Simulation summary

formula	space group	case	functional	work function φ [eV]
Co3 Ir1 Nb2	No. 194	(10-10) face, film thickness 8.2 Å	HSE06	4.17